Relaxed structures from a DFT study of the etch step (*O)SiF3 + HCl(g) + NH3(g) → *OH + NH3(g) + SiClF3(g) (HCl breaking the last Si-O back bond, with NH3 as the proton's relay; once the site has reacted with 1 HF) on α-quartz SiO2(0001) with 9.7 geminal silanols per nm²

They can include metastable forms, forms that only their symmetry keeps from distorting, and reference structures, such as a clean host or a free molecule. Many lattices were held, and may come from another functional. Learned potentials proposed many of the starting structures, and made any amorphous part.

A slab (1 Cl, 3 F, 31 H, 1 N, 82 O and 35 Si atoms), relaxed in r2SCAN+rVV10 with the first 56 atoms held:
153
Lattice="12.8783 0 0 -6.4392 11.153 0 0 0 27.5" pbc="T T F"
O 4.898 0.035 6
H 0.004 0.703 6.009
O 0.299 1.628 6
H 8.283 2.296 6.009
O 8.578 3.221 6
H 3.683 3.89 6.009
O 3.978 4.815 6
H -0.916 5.483 6.009
O -0.621 6.408 6
H 7.363 7.076 6.009
O 7.658 8.001 6
H 2.764 8.669 6.009
O 3.058 9.595 6
H -1.836 10.263 6.009
H 6.634 0.006 6.192
H 2.035 1.599 6.192
H 10.314 3.192 6.192
H 5.714 4.786 6.192
H 1.115 6.379 6.192
H -3.484 7.972 6.192
H 4.794 9.565 6.192
O 7.541 0.274 6.441
O 2.942 1.867 6.441
O -1.658 3.46 6.441
O 6.621 5.053 6.441
O 2.022 6.647 6.441
O -2.578 8.24 6.441
O 5.701 9.833 6.441
Si 4.106 0.968 7.098
Si -0.493 2.562 7.098
Si 7.786 4.155 7.098
Si 3.187 5.748 7.098
Si -1.413 7.341 7.098
Si 6.866 8.935 7.098
Si 2.267 10.528 7.098
O 9.677 0.513 7.697
O 5.077 2.107 7.697
O 0.478 3.7 7.697
O 8.757 5.293 7.697
O 4.157 6.887 7.697
O -0.442 8.48 7.697
O -5.042 10.073 7.697
O -0.869 1.538 8.291
O 7.41 3.131 8.291
O 2.81 4.724 8.291
O -1.789 6.317 8.291
O 6.49 7.911 8.291
O 1.891 9.504 8.291
O -2.709 11.097 8.291
Si 10.744 0.739 8.89
Si 6.144 2.333 8.89
Si 1.545 3.926 8.89
Si -3.054 5.519 8.89
Si 5.225 7.113 8.89
Si 0.625 8.706 8.89
Si -3.974 10.299 8.89
O 4.803 10.466 9.442
O 6.632 0.917 9.489
O 2.052 2.511 9.484
O 10.298 4.101 9.488
O 5.714 5.705 9.508
O 1.085 7.295 9.522
O -3.491 8.881 9.469
O 10.043 1.556 10.086
O 5.469 3.164 10.096
O 0.866 4.756 10.091
O 9.133 6.381 10.096
O 4.53 7.945 10.088
O -0.078 9.548 10.08
O -4.654 11.13 10.097
Si 1.726 1.479 10.683
Si 9.979 3.054 10.679
Si 5.418 4.656 10.705
Si 0.83 6.238 10.724
Si -3.725 7.88 10.713
Si 4.479 9.45 10.651
Si -0.139 11.038 10.688
O 4.839 0.143 11.319
O 0.237 1.704 11.264
O 8.5 3.269 11.281
O 3.947 4.845 11.335
O 3.01 9.714 11.262
O -0.615 6.395 11.422
O 7.772 8.239 11.487
O -1.803 3.253 11.845
O 1.972 6.462 11.848
O -2.528 8.103 11.764
O 5.588 9.694 11.798
O 7.387 0.075 11.875
O 2.798 1.668 11.884
O 6.527 4.864 11.868
Si -0.467 2.58 12.433
Si 2.313 10.579 12.433
Si 4.094 0.945 12.511
Si 7.831 4.13 12.476
Si 3.249 5.722 12.503
Si -1.333 7.339 12.521
Si 6.865 9.055 12.536
O 0.56 3.706 12.931
O 9.733 0.586 12.964
O 8.915 5.182 13.029
O 4.319 6.791 13.047
O -0.253 8.409 13.072
O 5.097 2.02 13.169
O -5.184 10.372 13.177
H -5.795 11.08 13.467
O -0.82 1.577 13.658
O 7.404 3.152 13.694
O 2.796 4.803 13.748
O 1.993 9.641 13.71
O -2.744 11.059 13.681
O -1.878 6.541 13.805
O 6.408 8.169 13.778
Si 10.757 0.782 14.214
Si 1.487 3.981 14.236
F -3.83 8.639 14.211
Si -3.006 5.489 14.315
Si 5.245 7.191 14.32
Si 0.781 8.734 14.27
Si 6.11 2.444 14.356
Si -3.721 10.173 14.591
O -2.054 4.262 14.81
O 4.948 10.594 14.808
O 1.886 2.561 14.872
H 6.588 0.24 15.015
O 6.093 6.003 14.997
O 1.5 7.48 14.98
H 1.086 6.591 15.132
H 4.517 9.765 15.094
H 10.438 3.434 15.16
O 0.651 4.986 15.227
H 5.738 5.108 15.217
O 6.659 1.192 15.253
H 9.012 1.653 15.311
O 9.978 1.723 15.312
H -0.308 4.782 15.254
H 3.345 7.782 15.335
O -0.01 9.705 15.334
O 5.447 3.516 15.365
H 8.016 6.158 15.37
O 4.292 8.023 15.356
H -0.966 9.552 15.435
O 8.963 6.005 15.538
F -4.787 10.844 15.541
H 2.282 2.564 15.773
F -2.626 9.896 15.823
H 4.737 3.297 16.033
H 5.88 0.751 16.94
H -1.862 10.903 17.199
Cl 3.428 2.93 17.475
N 5.124 0.517 17.601
H 4.482 1.387 17.671
H 5.498 0.257 18.508

A slab (1 Cl, 3 F, 31 H, 1 N, 82 O and 35 Si atoms), relaxed in r2SCAN+rVV10 with the first 56 atoms held:
153
Lattice="12.8783 0 0 -6.4392 11.153 0 0 0 27.5" pbc="T T F"
O 4.898 0.035 6
H 0.004 0.703 6.009
O 0.299 1.628 6
H 8.283 2.296 6.009
O 8.578 3.221 6
H 3.683 3.89 6.009
O 3.978 4.815 6
H -0.916 5.483 6.009
O -0.621 6.408 6
H 7.363 7.076 6.009
O 7.658 8.001 6
H 2.764 8.669 6.009
O 3.058 9.595 6
H -1.836 10.263 6.009
H 6.634 0.006 6.192
H 2.035 1.599 6.192
H 10.314 3.192 6.192
H 5.714 4.786 6.192
H 1.115 6.379 6.192
H -3.484 7.972 6.192
H 4.794 9.565 6.192
O 7.541 0.274 6.441
O 2.942 1.867 6.441
O -1.658 3.46 6.441
O 6.621 5.053 6.441
O 2.022 6.647 6.441
O -2.578 8.24 6.441
O 5.701 9.833 6.441
Si 4.106 0.968 7.098
Si -0.493 2.562 7.098
Si 7.786 4.155 7.098
Si 3.187 5.748 7.098
Si -1.413 7.341 7.098
Si 6.866 8.935 7.098
Si 2.267 10.528 7.098
O 9.677 0.513 7.697
O 5.077 2.107 7.697
O 0.478 3.7 7.697
O 8.757 5.293 7.697
O 4.157 6.887 7.697
O -0.442 8.48 7.697
O -5.042 10.073 7.697
O -0.869 1.538 8.291
O 7.41 3.131 8.291
O 2.81 4.724 8.291
O -1.789 6.317 8.291
O 6.49 7.911 8.291
O 1.891 9.504 8.291
O -2.709 11.097 8.291
Si 10.744 0.739 8.89
Si 6.144 2.333 8.89
Si 1.545 3.926 8.89
Si -3.054 5.519 8.89
Si 5.225 7.113 8.89
Si 0.625 8.706 8.89
Si -3.974 10.299 8.89
O 6.624 0.912 9.483
O 2.045 2.527 9.526
O 10.296 4.106 9.497
O 5.722 5.693 9.466
O 1.084 7.283 9.485
O -3.483 8.891 9.493
O 4.793 10.467 9.465
O 10.062 1.576 10.092
O 5.472 3.164 10.099
O 0.846 4.763 10.087
O 9.137 6.381 10.092
O 4.501 7.926 10.073
O -0.065 9.534 10.09
O -4.654 11.146 10.087
Si 1.749 1.472 10.721
Si 10.02 3.067 10.705
Si 5.431 4.667 10.676
Si 0.806 6.254 10.7
Si -3.761 7.875 10.722
Si 4.44 9.427 10.651
Si -0.121 11.028 10.684
O 2.949 9.678 11.215
O 4.843 0.086 11.308
O 3.965 4.875 11.314
O 0.286 1.704 11.361
O 8.559 3.281 11.366
O -0.626 6.47 11.412
O 7.69 8.184 11.419
O -1.725 3.301 11.834
O 6.557 4.916 11.81
O 1.956 6.484 11.813
O -2.618 8.086 11.844
O 5.501 9.606 11.842
O 7.404 0.101 11.861
O 2.855 1.661 11.9
Si 3.26 5.793 12.442
Si 2.317 10.564 12.411
Si 4.178 0.96 12.485
Si -0.438 2.595 12.498
Si 7.861 4.237 12.468
Si -1.339 7.398 12.538
Si 6.861 9.049 12.509
O 9.811 0.527 12.89
O 5.251 2.063 12.997
O 8.929 5.318 12.989
O 4.317 6.881 12.969
O -5.13 10.31 13.011
O 0.615 3.694 13.053
O -0.292 8.5 13.075
H -5.608 10.864 13.647
O 2.842 4.887 13.718
O 1.982 9.648 13.697
O 3.882 0.038 13.777
O -0.887 1.691 13.758
O 7.387 3.395 13.772
O -1.799 6.536 13.828
O 6.471 8.139 13.788
Si 10.707 0.806 14.225
Si 6.183 2.45 14.255
Si 1.629 3.978 14.278
Si -3.036 5.604 14.307
Si 5.232 7.228 14.264
Si 0.736 8.8 14.299
O 2.393 2.681 14.916
O -2.329 4.235 14.88
O 5.982 5.95 14.931
O 1.454 7.467 14.897
O 4.927 10.654 14.875
O 6.886 1.223 15.066
H 7.866 1.312 15.142
H 4.217 3.153 15.068
H -1.382 4.318 15.073
F -3.124 9.034 15.111
H 4.5 9.81 15.108
Si -3.157 10.592 15.111
O 9.736 1.635 15.249
H 5.524 5.128 15.165
H 0.984 6.67 15.193
H 9.911 2.601 15.255
O 5.17 3.236 15.307
H 7.967 6.294 15.293
H 3.33 7.82 15.268
O 4.281 8.037 15.318
O 0.744 4.743 15.429
H 0.064 10.605 15.402
O 8.92 6.239 15.46
O -0.004 9.635 15.465
F -4.6 11.08 15.498
H 2.116 2.517 15.856
H 0.981 4.449 16.342
F -2.275 11.119 16.326
H 5.053 2.656 17.026
H 4.674 1.245 17.822
Cl 1.8 3.106 17.82
N 4.65 2.261 17.897
H 3.616 2.584 17.948
H 5.164 2.576 18.714

A slab (1 Cl, 3 F, 31 H, 1 N, 82 O and 35 Si atoms), relaxed in r2SCAN+rVV10 with the first 56 atoms held:
153
Lattice="12.8783 0 0 -6.4392 11.153 0 0 0 27.5" pbc="T T F"
O 4.898 0.035 6
H 0.004 0.703 6.009
O 0.299 1.628 6
H 8.283 2.296 6.009
O 8.578 3.221 6
H 3.683 3.89 6.009
O 3.978 4.815 6
H -0.916 5.483 6.009
O -0.621 6.408 6
H 7.363 7.076 6.009
O 7.658 8.001 6
H 2.764 8.669 6.009
O 3.058 9.595 6
H -1.836 10.263 6.009
H 6.634 0.006 6.192
H 2.035 1.599 6.192
H 10.314 3.192 6.192
H 5.714 4.786 6.192
H 1.115 6.379 6.192
H -3.484 7.972 6.192
H 4.794 9.565 6.192
O 7.541 0.274 6.441
O 2.942 1.867 6.441
O -1.658 3.46 6.441
O 6.621 5.053 6.441
O 2.022 6.647 6.441
O -2.578 8.24 6.441
O 5.701 9.833 6.441
Si 4.106 0.968 7.098
Si -0.493 2.562 7.098
Si 7.786 4.155 7.098
Si 3.187 5.748 7.098
Si -1.413 7.341 7.098
Si 6.866 8.935 7.098
Si 2.267 10.528 7.098
O 9.677 0.513 7.697
O 5.077 2.107 7.697
O 0.478 3.7 7.697
O 8.757 5.293 7.697
O 4.157 6.887 7.697
O -0.442 8.48 7.697
O -5.042 10.073 7.697
O -0.869 1.538 8.291
O 7.41 3.131 8.291
O 2.81 4.724 8.291
O -1.789 6.317 8.291
O 6.49 7.911 8.291
O 1.891 9.504 8.291
O -2.709 11.097 8.291
Si 10.744 0.739 8.89
Si 6.144 2.333 8.89
Si 1.545 3.926 8.89
Si -3.054 5.519 8.89
Si 5.225 7.113 8.89
Si 0.625 8.706 8.89
Si -3.974 10.299 8.89
O 6.635 0.913 9.481
O 2.04 2.511 9.486
O 10.285 4.108 9.51
O 5.742 5.696 9.457
O 1.087 7.282 9.491
O -3.485 8.894 9.498
O 4.798 10.472 9.475
O 10.05 1.574 10.088
O 5.464 3.159 10.093
O 0.861 4.752 10.095
O 9.134 6.388 10.09
O 4.528 7.934 10.09
O -0.064 9.529 10.088
O -4.667 11.141 10.091
Si 1.728 1.485 10.693
Si 9.998 3.063 10.715
Si 5.423 4.666 10.659
Si 0.807 6.245 10.701
Si -3.729 7.875 10.73
Si 4.468 9.436 10.67
Si -0.131 11.024 10.671
O 3.939 4.904 11.237
O 4.818 0.076 11.253
O 2.991 9.684 11.267
O 0.281 1.737 11.354
O 8.536 3.279 11.371
O -0.634 6.429 11.393
O 7.755 8.218 11.485
O -1.748 3.279 11.845
O 6.515 4.89 11.826
O 1.936 6.478 11.836
O -2.565 8.082 11.823
O 5.567 9.637 11.837
O 7.382 0.07 11.865
O 2.84 1.679 11.858
Si 4.118 0.902 12.446
Si 3.253 5.762 12.419
Si 2.3 10.564 12.437
Si -0.453 2.604 12.521
Si 7.813 4.202 12.496
Si -1.346 7.316 12.545
Si 6.853 8.998 12.561
O 9.752 0.553 12.941
O 5.197 1.94 13.043
O 8.841 5.311 13.032
O 4.294 6.853 12.974
O 0.573 3.707 13.098
O -0.293 8.4 13.123
O -5.203 10.311 13.213
H -5.841 10.991 13.512
O 2.883 4.789 13.649
O -2.745 11.049 13.632
O -0.842 1.577 13.712
O 1.964 9.63 13.714
O 7.33 3.308 13.759
O -1.836 6.447 13.801
O 6.443 8.059 13.793
Si 10.745 0.732 14.225
Si 6.159 2.336 14.278
Si 1.64 3.972 14.288
Si -3.005 5.436 14.304
Si 5.208 7.142 14.284
Si 0.755 8.738 14.304
F -3.788 8.69 14.414
Si -3.706 10.253 14.634
O -2.211 4.082 14.657
O 4.995 10.527 14.729
O 2.321 2.621 14.897
O 5.958 5.856 14.919
O 6.956 1.154 15.039
O 1.505 7.48 14.988
H 4.218 3.089 15.074
H 10.257 3.34 15.132
H 4.556 9.734 15.09
H 6.664 0.22 15.162
H 5.508 5.056 15.227
H 1.125 6.609 15.246
H 8.933 1.429 15.315
H 3.329 7.771 15.314
O 9.9 1.544 15.359
O 5.158 3.103 15.356
H 8.118 6.205 15.424
O 4.288 7.961 15.353
O 0.005 9.709 15.394
O 0.97 4.885 15.46
F -4.789 11.018 15.499
O 9.045 5.984 15.58
H -0.934 9.568 15.59
H 1.971 2.432 15.813
F -2.623 10.162 15.899
H 0.952 4.456 16.343
H 4.701 2.022 16.875
H 3.973 0.522 17.056
N 4.129 1.433 17.501
H 3.172 1.93 17.656
Cl 1.505 2.809 17.744
H 4.601 1.306 18.391

A slab (1 Cl, 3 F, 31 H, 1 N, 82 O and 35 Si atoms), relaxed in r2SCAN+rVV10 with the first 56 atoms held:
153
Lattice="12.8783 0 0 -6.4392 11.153 0 0 0 27.5" pbc="T T F"
O 4.898 0.035 6
H 0.004 0.703 6.009
O 0.299 1.628 6
H 8.283 2.296 6.009
O 8.578 3.221 6
H 3.683 3.89 6.009
O 3.978 4.815 6
H -0.916 5.483 6.009
O -0.621 6.408 6
H 7.363 7.076 6.009
O 7.658 8.001 6
H 2.764 8.669 6.009
O 3.058 9.595 6
H -1.836 10.263 6.009
H 6.634 0.006 6.192
H 2.035 1.599 6.192
H 10.314 3.192 6.192
H 5.714 4.786 6.192
H 1.115 6.379 6.192
H -3.484 7.972 6.192
H 4.794 9.565 6.192
O 7.541 0.274 6.441
O 2.942 1.867 6.441
O -1.658 3.46 6.441
O 6.621 5.053 6.441
O 2.022 6.647 6.441
O -2.578 8.24 6.441
O 5.701 9.833 6.441
Si 4.106 0.968 7.098
Si -0.493 2.562 7.098
Si 7.786 4.155 7.098
Si 3.187 5.748 7.098
Si -1.413 7.341 7.098
Si 6.866 8.935 7.098
Si 2.267 10.528 7.098
O 9.677 0.513 7.697
O 5.077 2.107 7.697
O 0.478 3.7 7.697
O 8.757 5.293 7.697
O 4.157 6.887 7.697
O -0.442 8.48 7.697
O -5.042 10.073 7.697
O -0.869 1.538 8.291
O 7.41 3.131 8.291
O 2.81 4.724 8.291
O -1.789 6.317 8.291
O 6.49 7.911 8.291
O 1.891 9.504 8.291
O -2.709 11.097 8.291
Si 10.744 0.739 8.89
Si 6.144 2.333 8.89
Si 1.545 3.926 8.89
Si -3.054 5.519 8.89
Si 5.225 7.113 8.89
Si 0.625 8.706 8.89
Si -3.974 10.299 8.89
O 6.626 0.918 9.496
O 2.051 2.521 9.507
O 10.304 4.1 9.482
O 5.715 5.704 9.501
O 1.088 7.297 9.521
O -3.483 8.885 9.478
O 4.813 10.47 9.452
O 10.039 1.56 10.083
O 5.468 3.168 10.095
O 0.854 4.765 10.086
O 9.144 6.378 10.098
O 4.489 7.934 10.063
O -0.078 9.551 10.083
O -4.654 11.14 10.087
Si 4.44 9.435 10.634
Si 1.732 1.474 10.7
Si 9.981 3.058 10.675
Si 5.418 4.66 10.7
Si 0.818 6.246 10.723
Si -3.748 7.878 10.714
Si -0.137 11.04 10.698
O 2.954 9.723 11.19
O 4.844 0.143 11.345
O 0.244 1.706 11.286
O 8.508 3.289 11.285
O 3.948 4.849 11.336
O -0.625 6.439 11.422
O 7.713 8.196 11.427
O -1.802 3.258 11.843
O -2.585 8.107 11.811
O 5.491 9.601 11.835
O 7.386 0.09 11.887
O 2.808 1.67 11.901
O 6.53 4.889 11.855
O 1.959 6.459 11.853
Si -0.467 2.592 12.437
Si 2.314 10.567 12.407
Si 4.134 0.999 12.519
Si 7.841 4.173 12.465
Si 3.251 5.736 12.495
Si -1.344 7.378 12.531
Si 6.853 9.048 12.499
O 9.776 0.545 12.931
O 0.558 3.722 12.94
O 8.922 5.234 13.01
O 4.318 6.809 13.035
O -5.186 10.36 12.988
O 5.147 2.119 13.095
O -0.262 8.448 13.079
H -5.771 11.01 13.408
O -0.823 1.629 13.699
O 7.419 3.225 13.705
O 2.021 9.596 13.663
O 3.796 0.025 13.768
O 2.802 4.823 13.753
O -1.858 6.561 13.821
O 6.474 8.134 13.77
Si 10.756 0.788 14.205
Si 1.495 4.01 14.234
Si 6.139 2.461 14.327
Si -3.013 5.529 14.307
Si 5.273 7.194 14.292
Si 0.789 8.744 14.273
F -3.591 8.916 14.714
O -2.087 4.283 14.813
O 4.971 10.633 14.848
O 2.054 2.666 14.938
Si -3.425 10.457 14.939
O 6.063 5.962 14.976
O 1.462 7.473 15.003
O 6.718 1.145 15.113
H 10.387 3.449 15.13
H 1.044 6.584 15.112
H 4.554 9.779 15.082
H -0.353 4.784 15.187
O 0.613 4.963 15.236
H 5.662 5.103 15.234
H 0.025 10.624 15.187
H 8.975 1.619 15.281
O 9.937 1.735 15.267
H 1.436 2.041 15.329
H 3.386 7.805 15.31
O 4.333 8.038 15.337
O 5.382 3.414 15.413
H 8.003 6.174 15.358
O 0.056 9.662 15.409
F -4.772 11.123 15.426
O 8.957 6.077 15.518
H 6.575 1.249 16.113
F -2.533 10.572 16.248
H 5.355 3.056 16.324
H -0.384 9.579 17.021
Cl 6.081 1.638 17.931
N -0.676 9.802 18.006
H -0.637 10.872 18.083
H -1.629 9.482 18.15
H -0.046 9.377 18.678

A slab (3 F, 27 H, 82 O and 35 Si atoms), relaxed in r2SCAN+rVV10 with the first 56 atoms held:
147
Lattice="12.8783 0 0 -6.4392 11.153 0 0 0 27.5" pbc="T T F"
O 4.898 0.035 6
H 0.004 0.703 6.009
O 0.299 1.628 6
H 8.283 2.296 6.009
O 8.578 3.221 6
H 3.683 3.89 6.009
O 3.978 4.815 6
H -0.916 5.483 6.009
O -0.621 6.408 6
H 7.363 7.076 6.009
O 7.658 8.001 6
H 2.764 8.669 6.009
O 3.058 9.595 6
H -1.836 10.263 6.009
H 6.634 0.006 6.192
H 2.035 1.599 6.192
H 10.314 3.192 6.192
H 5.714 4.786 6.192
H 1.115 6.379 6.192
H -3.484 7.972 6.192
H 4.794 9.565 6.192
O 7.541 0.274 6.441
O 2.942 1.867 6.441
O -1.658 3.46 6.441
O 6.621 5.053 6.441
O 2.022 6.647 6.441
O -2.578 8.24 6.441
O 5.701 9.833 6.441
Si 4.106 0.968 7.098
Si -0.493 2.562 7.098
Si 7.786 4.155 7.098
Si 3.187 5.748 7.098
Si -1.413 7.341 7.098
Si 6.866 8.935 7.098
Si 2.267 10.528 7.098
O 9.677 0.513 7.697
O 5.077 2.107 7.697
O 0.478 3.7 7.697
O 8.757 5.293 7.697
O 4.157 6.887 7.697
O -0.442 8.48 7.697
O -5.042 10.073 7.697
O -0.869 1.538 8.291
O 7.41 3.131 8.291
O 2.81 4.724 8.291
O -1.789 6.317 8.291
O 6.49 7.911 8.291
O 1.891 9.504 8.291
O -2.709 11.097 8.291
Si 10.744 0.739 8.89
Si 6.144 2.333 8.89
Si 1.545 3.926 8.89
Si -3.054 5.519 8.89
Si 5.225 7.113 8.89
Si 0.625 8.706 8.89
Si -3.974 10.299 8.89
O 6.633 0.917 9.487
O 2.049 2.522 9.514
O 10.285 4.102 9.502
O 5.716 5.704 9.501
O 1.081 7.286 9.497
O -3.478 8.886 9.474
O 4.806 10.469 9.455
O 10.053 1.566 10.092
O 5.469 3.167 10.096
O 0.856 4.761 10.091
O 9.141 6.382 10.095
O 4.494 7.936 10.066
O -0.062 9.544 10.09
O -4.662 11.135 10.084
Si 4.447 9.437 10.645
Si 1.728 1.467 10.7
Si 9.996 3.057 10.702
Si 5.427 4.661 10.701
Si 0.815 6.251 10.71
Si -3.746 7.882 10.712
Si -0.121 11.036 10.687
O 2.966 9.722 11.219
O 4.843 0.114 11.304
O 0.246 1.702 11.295
O 8.532 3.255 11.357
O 3.964 4.86 11.354
O -0.623 6.438 11.42
O 7.716 8.203 11.423
O -1.764 3.278 11.848
O 6.55 4.883 11.848
O 1.971 6.488 11.817
O -2.584 8.11 11.808
O 5.51 9.613 11.833
O 7.397 0.108 11.876
O 2.81 1.644 11.901
Si 2.318 10.583 12.421
Si 4.149 0.969 12.478
Si -0.445 2.589 12.455
Si 7.85 4.182 12.495
Si 3.267 5.798 12.473
Si -1.332 7.394 12.525
Si 6.875 9.067 12.503
O 9.784 0.566 12.937
O 5.173 2.106 13.005
O 0.625 3.679 12.969
O 8.934 5.241 13.024
O 4.341 6.872 12.995
O -0.245 8.466 13.043
O -5.142 10.347 13.008
H -5.669 10.92 13.586
O -0.822 1.656 13.725
O 1.999 9.653 13.695
O 3.871 0.02 13.759
O 7.377 3.287 13.772
O 2.809 4.926 13.761
O -1.847 6.584 13.819
O 6.491 8.162 13.782
Si 10.759 0.807 14.216
Si 1.533 4.069 14.247
Si 6.048 2.54 14.287
Si -2.996 5.556 14.318
Si 5.266 7.244 14.28
Si 0.758 8.784 14.283
O -2.07 4.31 14.825
O 1.483 7.492 14.935
O 4.975 10.656 14.866
O 2.284 2.81 14.973
O 6.03 5.997 14.971
H 10.404 3.475 15.139
H 4.553 9.804 15.1
Si -3.172 10.653 15.126
O 6.605 1.286 15.202
H 4.171 3.324 15.216
H -0.357 4.753 15.204
H 5.576 5.167 15.214
H 1.028 6.655 15.162
F -3.28 9.101 15.181
H 8.976 1.646 15.295
O 9.935 1.761 15.271
O 5.134 3.475 15.263
O 0.61 4.93 15.273
H 3.361 7.856 15.276
O 4.311 8.08 15.312
H 0.003 10.6 15.252
H 1.771 2.124 15.414
H 8.01 6.21 15.352
O -0.025 9.642 15.407
F 1.85 0.122 15.475
O 8.96 6.098 15.518
H 6.182 1.251 16.07
F 4.171 0.02 16.312

A slab (1 Cl, 3 F, 31 H, 1 N, 82 O and 35 Si atoms), relaxed in r2SCAN+rVV10 with the first 56 atoms held:
153
Lattice="12.8783 0 0 -6.4392 11.153 0 0 0 27.5" pbc="T T F"
O 4.898 0.035 6
H 0.004 0.703 6.009
O 0.299 1.628 6
H 8.283 2.296 6.009
O 8.578 3.221 6
H 3.683 3.89 6.009
O 3.978 4.815 6
H -0.916 5.483 6.009
O -0.621 6.408 6
H 7.363 7.076 6.009
O 7.658 8.001 6
H 2.764 8.669 6.009
O 3.058 9.595 6
H -1.836 10.263 6.009
H 6.634 0.006 6.192
H 2.035 1.599 6.192
H 10.314 3.192 6.192
H 5.714 4.786 6.192
H 1.115 6.379 6.192
H -3.484 7.972 6.192
H 4.794 9.565 6.192
O 7.541 0.274 6.441
O 2.942 1.867 6.441
O -1.658 3.46 6.441
O 6.621 5.053 6.441
O 2.022 6.647 6.441
O -2.578 8.24 6.441
O 5.701 9.833 6.441
Si 4.106 0.968 7.098
Si -0.493 2.562 7.098
Si 7.786 4.155 7.098
Si 3.187 5.748 7.098
Si -1.413 7.341 7.098
Si 6.866 8.935 7.098
Si 2.267 10.528 7.098
O 9.677 0.513 7.697
O 5.077 2.107 7.697
O 0.478 3.7 7.697
O 8.757 5.293 7.697
O 4.157 6.887 7.697
O -0.442 8.48 7.697
O -5.042 10.073 7.697
O -0.869 1.538 8.291
O 7.41 3.131 8.291
O 2.81 4.724 8.291
O -1.789 6.317 8.291
O 6.49 7.911 8.291
O 1.891 9.504 8.291
O -2.709 11.097 8.291
Si 10.744 0.739 8.89
Si 6.144 2.333 8.89
Si 1.545 3.926 8.89
Si -3.054 5.519 8.89
Si 5.225 7.113 8.89
Si 0.625 8.706 8.89
Si -3.974 10.299 8.89
O 6.629 0.91 9.478
O 2.047 2.512 9.486
O 10.286 4.11 9.516
O 5.721 5.697 9.474
O 1.077 7.28 9.489
O -3.489 8.887 9.483
O 4.799 10.471 9.468
O 10.056 1.572 10.09
O 5.478 3.163 10.101
O 0.86 4.753 10.096
O 9.136 6.386 10.093
O 4.523 7.939 10.085
O -0.065 9.531 10.09
O -4.659 11.131 10.092
Si 1.73 1.475 10.684
Si 10.006 3.059 10.718
Si 5.439 4.666 10.685
Si 0.82 6.245 10.705
Si -3.728 7.879 10.722
Si 4.468 9.44 10.666
Si -0.134 11.028 10.675
O 4.82 0.086 11.269
O 0.255 1.694 11.294
O 3.972 4.87 11.32
O 2.993 9.699 11.266
O 8.544 3.255 11.377
O -0.607 6.426 11.431
O 7.764 8.219 11.493
O 6.569 4.911 11.816
O 1.974 6.492 11.808
O -2.546 8.099 11.794
O 5.568 9.642 11.83
O 7.386 0.084 11.861
O 2.822 1.668 11.867
O -1.74 3.275 11.854
Si 2.308 10.587 12.432
Si 4.117 0.918 12.458
Si -0.429 2.573 12.473
Si 7.841 4.19 12.501
Si 3.268 5.786 12.451
Si -1.327 7.362 12.539
Si 6.865 9.026 12.556
O 9.756 0.584 12.93
O 5.183 1.979 13.04
O 0.655 3.631 13.009
O 8.931 5.244 13.038
O 4.32 6.882 12.973
O -0.273 8.454 13.097
O -5.19 10.345 13.169
H -5.816 11.028 13.481
O -0.82 1.58 13.693
O 2.841 4.895 13.726
O 1.981 9.669 13.721
O -2.722 11.083 13.668
O 7.325 3.328 13.768
O -1.839 6.544 13.826
O 6.451 8.11 13.805
Si 10.743 0.777 14.214
Si 6.128 2.383 14.287
Si 1.59 4.024 14.279
Si -2.975 5.497 14.326
Si 5.221 7.183 14.291
Si 0.763 8.78 14.297
F -3.77 8.712 14.383
Si -3.666 10.262 14.666
O -2.046 4.245 14.796
O 4.942 10.58 14.785
O 5.978 5.901 14.927
O 2.296 2.772 15.02
O 1.483 7.511 14.984
O 6.914 1.202 15.064
H 4.5 9.771 15.105
H 6.643 0.259 15.161
H 4.191 3.139 15.151
H 10.431 3.43 15.16
O 0.685 4.979 15.249
H 5.528 5.093 15.224
H 1.067 6.631 15.154
H 8.966 1.585 15.297
O 9.932 1.705 15.29
O 5.154 3.187 15.348
H -0.268 4.755 15.259
H 3.33 7.78 15.322
O 4.283 7.995 15.35
H 8.073 6.19 15.393
O 0.008 9.752 15.381
F -4.785 11 15.493
O 9.007 6.005 15.565
H -0.924 9.587 15.596
F -2.599 10.131 15.922
H 2.026 2.601 15.986
H 4.976 1.981 16.962
H 4.358 0.436 17.138
N 4.47 1.345 17.59
H 3.445 1.777 17.77
Cl 1.821 2.475 17.883
H 4.974 1.241 18.465
